Calculated properties

We ran LAK on r²SCAN geometries on a Zn atom (neighbours O at 1.90, 1.96, 1.98 and 2.06 Å; nearest metal Zn at 3.00 Å; 2.45 Å from the defect) at an O vacancy with two H 3.8 and 4.0 Å away (charge +1; as unbonded H and H on metal; the missing O was bonded to 3 Ga; the metals nearest to the vacant site are Ga at 1.7 Å, Ga at 2.1 Å, Ga at 2.5 Å, Ga at 3.0 Å and Ga at 3.4 Å) in amorphous Ga-Zn oxide (Ga:Zn = 5:1) (remark: a learned potential made the glass; this form is never the stable one in HSE06) and found that its local s spin magnetization inside the PAW sphere is -0.004 electrons, its p-projected spin density integrated over the atomic PAW sphere is -0.003 electrons and its d-orbital spin population in the atom's PAW sphere is 0.005 electrons.

When an In atom (neighbours O at 2.10, 2.13, 2.18, 2.23 and 2.39 Å; nearest metal In at 3.17 Å; 2.09 Å from the defect) at an O vacancy holding one H (charge 0; as H on metal; the missing O was bonded to 2 In and 1 Zn; nearest metals In at 1.9 Å, In at 2.1 Å, Zn at 2.1 Å, Ga at 3.3 Å and Zn at 3.4 Å) in a-InGaZnO4 model prepared by cooling at 3 K/ps is calculated with r2SCAN meta-GGA (remark: a learned potential made the glass; it may ionize in a larger cell; this form is never the stable one in HSE06), the local s spin magnetization inside the PAW sphere is 0.051 electrons, the p-projected spin density integrated over the atomic PAW sphere is 0.024 electrons and the d-orbital spin population in the atom's PAW sphere is 0.004 electrons.

We ran r2SCAN meta-GGA on a Ga atom (neighbours O at 1.80, 1.85 and 1.86 Å; nearest metal Zn at 2.81 Å; 1.59 Å from the defect) with the most spin in its sphere at an O vacancy with one H 2.0 Å away (charge 0; as H on metal; the missing O was bonded to 2 Ga and 1 Zn; the metals nearest to the vacant site are Ga at 1.6 Å, Zn at 2.1 Å, Ga at 2.3 Å, Ga at 3.1 Å and Zn at 3.1 Å) in amorphous indium gallium zinc oxide with an atomic ratio of In:Ga:Zn = 1:2:1 (remark: a learned potential made the glass; this form is never the stable one in HSE06) and found that its local s spin magnetization inside the PAW sphere is 0.076 electrons, its p-projected spin density integrated over the atomic PAW sphere is 0.107 electrons and its d-orbital spin population in the atom's PAW sphere is 0.012 electrons.

We ran r2SCAN meta-GGA on an In atom (neighbours O at 2.11, 2.13, 2.16, 2.23, 2.24 and 2.27 Å; nearest metal Ga at 3.03 Å; 5.25 Å from the defect) at an O vacancy (charge +1; the missing O was bonded to 2 Ga and 1 Zn; nearest metals Ga at 1.7 Å, Ga at 2.5 Å, Zn at 2.6 Å, Ga at 2.9 Å and Ga at 3.5 Å) in amorphous indium gallium zinc oxide with an atomic ratio of In:Ga:Zn = 1:4:1 (remark: a learned potential made the glass; it may ionize in a larger cell; this form is never the stable one in HSE06) and found that its local s spin magnetization inside the PAW sphere is 0.004 electrons, its p-projected spin density integrated over the atomic PAW sphere is 0.001 electrons and its d-orbital spin population in the atom's PAW sphere is 0.000 electrons.

When a Ga atom (neighbours O at 1.82, 1.86 and 1.87 Å; nearest metal Zn at 2.97 Å; 1.9 Å from the defect) with the most spin in its sphere at an O vacancy holding one H (charge 0; as H on metal; the missing O was bonded to 1 In, 2 Ga and 1 Zn; nearest metals Ga at 1.9 Å, Zn at 2.1 Å, Ga at 2.5 Å, In at 2.7 Å and Ga at 3.3 Å) in amorphous indium gallium zinc oxide with an atomic ratio of In:Ga:Zn = 2:3:1 is calculated with LAK on r²SCAN geometries (remark: a learned potential made the glass; it may ionize in a larger cell; this form is never the stable one in HSE06), the local s spin magnetization inside the PAW sphere is 0.079 electrons, the p-projected spin density integrated over the atomic PAW sphere is 0.066 electrons and the d-orbital spin population in the atom's PAW sphere is 0.013 electrons.

When a Zn atom (neighbours O at 1.89, 1.93 and 1.96 Å; nearest metal Zn at 2.90 Å; 2.07 Å from the defect) at an O vacancy (charge +1; the missing O was bonded to 2 Ga and 1 Zn; nearest metals Ga at 1.7 Å, Ga at 1.7 Å, Zn at 2.1 Å, Zn at 3.6 Å and Zn at 3.8 Å) in amorphous GaZnO_x (Ga/Zn = 2/1) is calculated with LAK on r²SCAN geometries (remark: a learned potential made the glass; this form is never the stable one in HSE06), the local s spin magnetization inside the PAW sphere is -0.002 electrons, the p-projected spin density integrated over the atomic PAW sphere is 0.007 electrons and the d-orbital spin population in the atom's PAW sphere is 0.014 electrons.

We ran HSE06 on r²SCAN geometries on an In atom (neighbours O at 2.04, 2.13, 2.15 and 2.21 Å; nearest metal In at 3.14 Å; 3.73 Å from the defect) with the most spin in its sphere at an O vacancy holding one H (charge 0; as H on metal; the missing O was bonded to 4 In; nearest metals In at 2.0 Å, In at 2.3 Å, In at 2.4 Å, Ga at 3.4 Å and Ga at 3.6 Å) in amorphous In-Ga oxide (In:Ga = 1:2) (remark: a learned potential made the glass; it may ionize in a larger cell; this form is never the stable one in HSE06) and found that its local s spin magnetization inside the PAW sphere is 0.125 electrons, its p-projected spin density integrated over the atomic PAW sphere is 0.016 electrons and its d-orbital spin population in the atom's PAW sphere is 0.000 electrons.

When a Zn atom (neighbours O at 1.97, 1.97, 2.01 and 2.10 Å; nearest metal Ga at 3.11 Å; 3.7 Å from the defect) at an O vacancy with one H 3.9 Å away (charge 0; as H on metal; the missing O was bonded to 2 Ga and 1 Zn; the metals nearest to the vacant site are Zn at 1.4 Å, Ga at 1.9 Å, Ga at 2.3 Å, Zn at 3.1 Å and Zn at 3.7 Å) in amorphous In-Ga-Zn oxide (In:Ga:Zn = 1:3:2) is calculated with r2SCAN meta-GGA (remark: a learned potential made the glass; this form is never the stable one in HSE06), the local s spin magnetization inside the PAW sphere is 0.003 electrons, the p-projected spin density integrated over the atomic PAW sphere is 0.004 electrons and the d-orbital spin population in the atom's PAW sphere is 0.003 electrons.